Crystal  Space group  Method  Remark  Mixing enthalpy with respect to I41/amd NaLuO2 and I41/amd NaLuS2 [meV per atom]
Lu2Na2S3O  #5  HSE  doubtful: the cell's symmetry or starting geometry may have kept it from a lower structure  129.2